Relaxed structures from a DFT study of RuCp2 adsorbed on bare tetragonal SrTiO3(001), SrO-ended

They can include metastable forms and reference structures, such as a clean host or a free molecule. Learned potentials proposed many of the starting structures, and made any amorphous part.

A slab (C10H10O56RuSr24Ti16), relaxed in r2SCAN+rVV10 with the first 40 atoms held:
117
Lattice="11.0046 0 0 0 11.0046 0 0 0 29" pbc="T T F"
O 5.495 0.001 5
O 10.998 0.001 5
O 2.754 2.752 5
O 8.257 2.752 5
O 5.495 5.503 5
O 10.998 5.503 5
O 2.754 8.255 5
O 8.257 8.255 5
Sr 2.751 0.003 5.193
Sr 8.253 0.003 5.193
Sr 5.499 2.754 5.193
Sr 11.001 2.754 5.193
Sr 2.751 5.505 5.193
Sr 8.253 5.505 5.193
Sr 5.499 8.256 5.193
Sr 11.001 8.256 5.193
Ti 5.501 0.002 6.918
Ti 11.003 0.002 6.918
Ti 2.749 2.753 6.918
Ti 8.252 2.753 6.918
Ti 5.501 5.505 6.918
Ti 11.003 5.505 6.918
Ti 2.749 8.256 6.918
Ti 8.252 8.256 6.918
O 4.061 1.313 6.957
O 9.564 1.313 6.957
O 1.31 1.441 6.95
O 6.812 1.441 6.95
O 4.188 4.064 6.958
O 9.69 4.064 6.958
O 1.437 4.192 6.951
O 6.939 4.192 6.951
O 4.061 6.816 6.957
O 9.564 6.816 6.957
O 1.31 6.943 6.95
O 6.812 6.943 6.95
O 4.188 9.567 6.958
O 9.69 9.567 6.958
O 1.437 9.694 6.951
O 6.939 9.694 6.951
O 0.012 0.007 8.922
Sr 2.749 0.001 8.928
Sr 8.252 0.002 8.917
O 2.739 2.742 8.922
Sr 5.502 2.754 8.918
O 8.251 2.753 8.913
Sr 10.999 2.756 8.917
O 0.001 5.501 8.914
Sr 2.749 5.504 8.916
O 5.506 5.509 8.913
Sr 8.251 5.504 8.916
O 2.75 8.264 8.921
Sr 5.504 8.252 8.917
O 8.244 8.253 8.913
Sr 11.002 8.254 8.919
O 5.496 11.001 8.921
Ti 0.001 0 10.916
Ti 5.499 0.002 10.915
O 1.459 1.292 10.925
O 6.96 1.298 10.868
O 4.207 1.459 10.884
O 9.713 1.459 10.88
Ti 2.75 2.75 10.914
Ti 8.251 2.751 10.912
O 1.292 4.043 10.883
O 6.798 4.05 10.878
O 4.046 4.212 10.86
O 9.548 4.207 10.874
Ti -0.001 5.504 10.912
Ti 5.499 5.503 10.912
O 1.453 6.795 10.868
O 6.955 6.801 10.88
O 4.207 6.964 10.879
O 9.706 6.958 10.874
Ti 2.748 8.256 10.915
Ti 8.252 8.256 10.912
O 1.292 9.548 10.889
O 6.791 9.548 10.884
O 4.04 9.715 10.918
O 9.544 9.709 10.863
Sr 8.253 0 12.643
Sr 5.505 2.758 12.649
Sr 2.751 5.502 12.642
Sr 8.252 5.503 12.643
Sr 10.996 8.248 12.65
Sr 2.751 -0.001 12.714
Sr 10.982 2.771 12.658
Sr 5.518 8.235 12.658
O 5.535 0.031 12.835
O 2.785 2.793 12.834
O 8.257 2.756 12.829
O 5.499 5.505 12.829
O 10.997 5.501 12.83
O 2.724 8.218 12.835
O 8.254 8.253 12.83
O 10.963 10.976 12.836
H 0.446 0.401 14.809
H 2.37 2.302 14.773
H 3.133 8.716 14.796
H 5.056 10.616 14.8
C 0.935 0.824 15.687
C 1.958 1.833 15.667
C 3.549 9.195 15.682
C 4.572 10.202 15.685
Ru 2.756 0.016 16.609
C 2.322 2.111 17.02
C 3.192 8.931 17.041
C 4.838 10.552 17.045
C 0.677 0.49 17.052
H 3.065 2.825 17.343
H 5.559 0.277 17.383
H 2.451 8.221 17.375
H 10.963 10.769 17.402
C 1.531 1.285 17.875
C 3.989 9.766 17.882
H 1.573 1.263 18.954
H 3.953 9.8 18.96

A slab (C10H10O56RuSr24Ti16), relaxed in r2SCAN+rVV10 with the first 40 atoms held:
117
Lattice="11.0046 0 0 0 11.0046 0 0 0 29" pbc="T T F"
O 5.495 0.001 5
O 10.998 0.001 5
O 2.754 2.752 5
O 8.257 2.752 5
O 5.495 5.503 5
O 10.998 5.503 5
O 2.754 8.255 5
O 8.257 8.255 5
Sr 2.751 0.003 5.193
Sr 8.253 0.003 5.193
Sr 5.499 2.754 5.193
Sr 11.001 2.754 5.193
Sr 2.751 5.505 5.193
Sr 8.253 5.505 5.193
Sr 5.499 8.256 5.193
Sr 11.001 8.256 5.193
Ti 5.501 0.002 6.918
Ti 11.003 0.002 6.918
Ti 2.749 2.753 6.918
Ti 8.252 2.753 6.918
Ti 5.501 5.505 6.918
Ti 11.003 5.505 6.918
Ti 2.749 8.256 6.918
Ti 8.252 8.256 6.918
O 4.061 1.313 6.957
O 9.564 1.313 6.957
O 1.31 1.441 6.95
O 6.812 1.441 6.95
O 4.188 4.064 6.958
O 9.69 4.064 6.958
O 1.437 4.192 6.951
O 6.939 4.192 6.951
O 4.061 6.816 6.957
O 9.564 6.816 6.957
O 1.31 6.943 6.95
O 6.812 6.943 6.95
O 4.188 9.567 6.958
O 9.69 9.567 6.958
O 1.437 9.694 6.951
O 6.939 9.694 6.951
O 0.002 0.011 8.921
Sr 2.747 0.004 8.918
Sr 8.253 0.003 8.916
O 8.256 2.75 8.919
O 2.736 2.751 8.92
Sr 5.5 2.752 8.917
Sr 11.003 2.752 8.926
O 0.003 5.495 8.918
Sr 2.748 5.502 8.915
O 5.504 5.508 8.914
Sr 8.253 5.502 8.918
O 2.748 8.255 8.914
Sr 5.5 8.255 8.915
O 8.244 8.255 8.914
Sr 11.003 8.257 8.918
O 5.506 11.003 8.915
Ti 5.501 0.003 10.909
Ti 11.003 0.004 10.925
O 1.428 1.322 10.905
O 6.931 1.319 10.873
O 4.18 1.428 10.866
O 9.683 1.432 10.906
Ti 2.748 2.752 10.922
Ti 8.252 2.753 10.921
O 1.32 4.074 10.906
O 6.821 4.076 10.87
O 4.071 4.185 10.867
O 9.572 4.183 10.894
Ti 5.5 5.502 10.908
Ti 11.003 5.505 10.919
O 1.431 6.825 10.872
O 6.93 6.825 10.879
O 4.179 6.934 10.875
O 9.679 6.935 10.865
Ti 2.747 8.255 10.909
Ti 8.253 8.255 10.909
O 1.322 9.576 10.872
O 6.822 9.576 10.881
O 4.072 9.683 10.876
O 9.57 9.686 10.868
Sr 5.499 2.753 12.633
Sr 2.757 5.509 12.631
Sr 8.245 5.509 12.635
Sr 5.499 8.253 12.632
Sr 11.002 8.253 12.633
Sr 2.758 10.997 12.634
Sr 8.245 10.997 12.632
Sr 10.997 2.77 12.695
O 5.497 0.002 12.834
O 2.798 2.751 12.835
O 8.214 2.755 12.835
O 5.498 5.504 12.832
O 10.997 5.542 12.831
O 2.753 8.254 12.833
O 8.255 8.253 12.833
O 11 10.959 12.84
H 0.001 0.588 15.457
H 2.188 2.187 15.542
C 0.002 1.658 15.593
H 8.819 2.178 15.623
C 1.161 2.502 15.628
C 9.847 2.498 15.669
C 0.715 3.859 15.728
C 10.291 3.856 15.753
H 1.341 4.737 15.766
H 9.662 4.731 15.814
Ru 0.036 2.748 17.469
H 0.042 0.332 19.113
C 0.057 1.408 19.187
H 2.245 1.886 19.176
C 1.224 2.231 19.22
H 8.888 1.94 19.276
C 9.918 2.261 19.272
C 0.802 3.592 19.326
C 10.379 3.61 19.358
H 1.449 4.454 19.377
H 9.758 4.489 19.438
